Crystal & System & Functional & Remark & Eb(F) referenced to F interstitial 4.1 Å inside a-HfO2, bound > 0, EF = EV of a-InGaZn4O7 [eV] & Binding energy of F relative to interstitial F at 4.1 Å into the amorphous HfO2, positive for bound, EF at the a-InGaZn4O7 midgap [eV] & F binding energy relative to interstitial F 4.1 Å into a-HfO2, positive if bound, EF at the CBM of a-InGaZn4O7 [eV] \\
\hline
an O vacancy with added F near the interface of amorphous HfO2 on amorphous InGaZn4O7 & 1.8 Å into the amorphous HfO2 from interface 1 & r²SCAN & one site in one model; the defect moves or rebonds away from this site; a lower structure may be missing; not checked against measurements & -1.00 & 0.13 & 0.13 \\